crystal	symmetry	theory	resistivity times mean free path along worst axis [×10⁻¹⁶ Ω m²]
Sr₂Pt₄Ga₃Sn	P4̄m2, no. 115	DFT-r2SCAN	38.1
B33 ZrNi	-	DFT-r2SCAN	20.0